* trigonal Sn3Ge2Si [P3m1, No. 156]: DFT-LDA density of states within about 0.4 eV of the Fermi level 0.078 states/eV per atom